{"formula": "SrPd5(11-21) [P6/mmm] on top of NdNbO4(110) [C2/c]", "xc": "r²SCAN+rVV10 with HSE06 band edges", "remark": "this method failed a lab check: a barrier's change between two metals on one substrate; 4f levels left out", "Schottky barrier to the conduction band [eV]": 2.12, "Schottky barrier to the valence band [eV]": 3.06}
{"formula": "CoSi(100) [P2_13] on top of LiC(112) [Immm]", "xc": "r²SCAN+rVV10 with HSE06 band edges", "remark": "this method failed a lab check: a barrier's change between two metals on one substrate", "Schottky barrier to the conduction band [eV]": 1.58, "Schottky barrier to the valence band [eV]": 3.06}
{"formula": "Cmcm V2B3(010) on I4/mmm Ba2HfS4(001)", "xc": "r²SCAN+rVV10 with HSE06 band edges", "remark": "this method failed a lab check: a barrier's change between two metals on one substrate", "Schottky barrier to the conduction band [eV]": -0.359, "Schottky barrier to the valence band [eV]": 1.98}
{"formula": "orthorhombic Rh2Si", "sg": "#62", "xc": "DFT (r2SCAN)", "bulk modulus [GPa]": 242}
{"formula": "Au(100) [Fm-3m]/PdSe(001) [P4_2/mbc] interface", "xc": "r²SCAN+rVV10", "minimum interfacial distance [Å]": 2.57, "interfacial dipole [eV]": -0.00587}
{"formula": "W(100) [Im-3m]/AgScO2(01-12) [R-3m] interface", "xc": "r²SCAN+rVV10", "minimum interfacial distance [Å]": 2.03, "interfacial dipole [eV]": 0.731}
{"formula": "Zr6Cu16Al7", "sg": "Fm-3m", "xc": "DFT (r2SCAN)", "calculated density [g/cm^3]": 6.97, "signed distance to the hull of all other phases (positive above) [meV/atom]": -35, "cohesive energy E_c [eV per atom]": 4.58, "N(E_F) [per eV per atom]": 0.39}
{"formula": "Zr(0001) [P6_3/mmc]/NaRhO2(0001) [R-3m] interface", "xc": "r²SCAN+rVV10", "remark": "this method failed a lab check: work of separation", "W_sep [J m⁻²]": 0.866}
{"formula": "Fm-3m TiN(100) on I-42m Cu2HgGeS4(110)", "xc": "r²SCAN+rVV10", "remark": "this method failed a lab check: work of separation", "W_sep [J m⁻²]": 0.995}
{"formula": "PbTiO3(100) [P4mm]/Sb2Se3(100) [Pnma] stack", "xc": "r²SCAN+rVV10 with HSE06 band edges", "VBO (film relative to the substrate) [eV]": -0.425, "CBO (film relative to the substrate) [eV]": 1.09}
{"formula": "Fm-3m PbS(111) on R-3m UO2F2(0001)", "xc": "r²SCAN+rVV10", "W_sep [J m⁻²]": 0.370, "minimum interfacial distance [Å]": 2.96, "interfacial dipole [eV]": -2.41}
{"formula": "interface between Pd(111) and NaCl(001)", "xc": "r²SCAN+rVV10 with HSE06 band edges", "Schottky barrier to the conduction band [eV]": 3.23}
{"formula": "Ti(0001) [P6_3/mmc]/AlN(10-10) [P6_3mc] interface", "xc": "r²SCAN+rVV10", "minimum interfacial distance [Å]": 1.98, "interfacial dipole [eV]": 0.910}
{"formula": "AgSbF6(100) [Ia-3]/SnO2(100) [P4_2/mnm] stack", "xc": "r²SCAN+rVV10 with HSE06 band edges", "VBO (film relative to the substrate) [eV]": 1.27, "CBO (film relative to the substrate) [eV]": 1.75}
{"formula": "rock-salt YO", "xc": "DFT (r2SCAN)", "atomic volume [Å³ per atom]": 14}
{"formula": "AuSn(0001) [P6_3/mmc]/ZrO2(101) [P4_2/nmc] interface", "xc": "r²SCAN+rVV10", "minimum interfacial distance [Å]": 2.10}
{"formula": "Im-3m Mo(110) on P-43m Cu3TaS4(110)", "xc": "r²SCAN+rVV10", "minimum interfacial distance [Å]": 2.37, "interfacial dipole [eV]": -1.23}
{"formula": "monoclinic LiBaAlF6", "sg": "#14", "xc": "DFT (r2SCAN)", "net spin moment [μB/atom]": 0.0}
{"formula": "P-3m1 PdTe2(0001) on R-3m RbPrSe2(10-14)", "xc": "r²SCAN+rVV10", "minimum interfacial distance [Å]": 3.27, "interfacial dipole [eV]": 0.790}
{"formula": "Na2S(110) [Fm-3m]/CdTe(110) [F-43m] interface", "xc": "r²SCAN+rVV10", "W_sep [J m⁻²]": 0.800, "minimum interfacial distance [Å]": 2.60, "interfacial dipole [eV]": -1.57}
{"formula": "Al(111) [Fm-3m]/CaH2(100) [Pnma] interface", "xc": "r²SCAN+rVV10", "remark": "this method failed a lab check: work of separation", "W_sep [J m⁻²]": 0.813}
{"formula": "4H-SiC covered by Ca0.5La0.5O0.76N0.33", "xc": "r²SCAN with hybrid band edges", "remark": "a learned potential made the glass; this method failed a lab check: barrier for electrons", "CBO (insulator relative to the semiconductor) [eV]": -1.02}
{"formula": "Hf2N2S(0001) [P-3m1]/MgS(100) [Fm-3m] interface, fit 2", "xc": "r²SCAN+rVV10", "W_sep [J m⁻²]": 0.556, "minimum interfacial distance [Å]": 2.27, "interfacial dipole [eV]": 0.543}
{"formula": "Pd2Si(11-21) [P-62m]/V2AlC(0001) [P6_3/mmc] interface", "xc": "r²SCAN+rVV10", "W_sep [J m⁻²]": 4.45, "minimum interfacial distance [Å]": 2.45, "contact potential across the interface [eV]": 0.127}
{"formula": "VH2(111) [Fm-3m]/Sc5Ge3(10-10) [P6_3/mcm] interface, fit 2", "xc": "r²SCAN+rVV10", "W_sep [J m⁻²]": 2.29, "minimum interfacial distance [Å]": 1.98, "contact potential across the interface [eV]": -0.0784}
{"formula": "LuRh2(111) [Fd-3m]/La2SiO5(010) [P2_1/c] interface", "xc": "r²SCAN+rVV10", "remark": "this method failed a lab check: work of separation", "W_sep [J m⁻²]": 1.96}
{"formula": "LaOBr on SbI3", "xc": "r²SCAN+rVV10 with HSE06 band edges", "CBO (top layer relative to the bottom layer) [eV]": 1.67}
{"formula": "orthorhombic La2GeAs", "sg": "#63", "xc": "DFT (r2SCAN)", "atomic volume [Å³ per atom]": 29}
{"formula": "R-3m Bi(0001) on Fddd Sc2Se3(001)", "xc": "r²SCAN+rVV10", "remark": "this method failed a lab check: work of separation", "W_sep [J m⁻²]": 0.420}
{"formula": "Co2Si(100) [Pnma]/InTaO4(010) [P2/c] interface", "xc": "r²SCAN+rVV10", "minimum interfacial distance [Å]": 1.82, "interfacial dipole [eV]": -0.317}
{"formula": "interface between Ag(111) and Ti-ended Ti2GaC(0001)", "xc": "r²SCAN+rVV10", "W_sep [J m⁻²]": 3.27, "W_ad (capped at 2γ_metal) [J m⁻²]": 2.48, "contact angle (CA) [degrees]": 0, "interface spacing [Å]": 2.42}
{"formula": "Ni3N(0001) [P6_322]/WSi2(110) [I4/mmm] interface", "xc": "r²SCAN+rVV10", "W_sep [J m⁻²]": 4.92, "minimum interfacial distance [Å]": 2.40, "contact potential across the interface [eV]": 1.03}